Calculated properties

Pr2Mn4Co13 [P1], no spin
functional: r2SCAN
density ρ: 9.03 g/cm^3
DOS(E_F): 1.688 per eV per atom